DFT results

| compound | case | method | remark | q_Bader(ads) [e] | ΔΦ_ads [eV] | harmonic ν_max of the adsorbate [cm^-1] |
|---|---|---|---|---|---|---|
| adsorbed C atom on F-precovered Mo(110), F precoverage 10.7 × 10¹⁴ cm⁻² | 1.12 nm² cell | rev-vdW-DF2 | the layer has a lower arrangement that the search missed | -1.35 | 0.03 | 808 |